r2SCAN meta-GGA predicts that InAg2Gd (space group Pm-3m) (remark: doubtful: it includes the strain energy of another functional's geometry) has an E_form of -0.20 eV atom⁻¹.

mBEEF predicts that Al4CuPt2 (space group R-3m) has an electronic density of states near the Fermi level (within about 0.2 eV) of 0.299 states/eV per atom.

rSCAN predicts that RbTaCl6 (space group C2/m) has a hole conductivity effective mass (directional harmonic mean) of 1.757 m_e.

PET-OMAD-S (machine-learned potential) gives W3Ge4 (space group I4/mmm) a GH of 130.3 GPa, a Hill Young's modulus EH of 321.1 GPa, an elastic tensor component C11 of 314.2 GPa, an elastic tensor component C12 of 163.0 GPa, an elastic tensor component C13 of 124.7 GPa and an elastic tensor component C33 of 347.9 GPa.